We ran PET-OMat-S+D3(BJ) (machine-learned potential) on monoclinic PNO (space group Cc) (+2% biaxial strain in the (001) plane) and found that its volume is 12.8 Å³ per atom.
When Al2B3N5 (space group R3m) (-0.75% biaxial strain in the (0001) plane) is calculated with r2SCAN+D3(BJ), the volume is 7.5 Å³ per atom.
We ran GGA-PBEsol on tetragonal intermetallic Ta2Ru (space group I4/mmm) and found that its volume is 16.2 Å³ per atom.
We ran r2SCAN meta-GGA on monoclinic intermetallic Ta3V (space group P2/m) and found that its volume is 17.0 Å³ per atom.
When monoclinic Cu2ZnICl3 (space group Cm) is calculated with GFN1-xTB (tight binding), the volume is 25.2 Å³ per atom.
When SbS2 (space group C2/m) (-1% biaxial strain in the (001) plane) is calculated with DFT-LDA, the volume is 21.6 Å³ per atom.
When orthorhombic Li2H4O2BrI (space group Pmm2) is calculated with MACE-MPA-0 (machine-learned potential), the volume is 14.9 Å³ per atom.
When HfTaPt4 (space group Pmmm) is calculated with r2SCAN meta-GGA, the volume is 16.6 Å³ per atom.